DFT results

formula  symmetry  system  theory  ionization potential (IP) [eV]
Na5H4F  C2/m  (100) surface, 9.7 Å film  HISS  4.78
(10-10) ordered Cd0.5Hg0.5S surface  R-3m  7.1 Å thick film  HSE06  5.67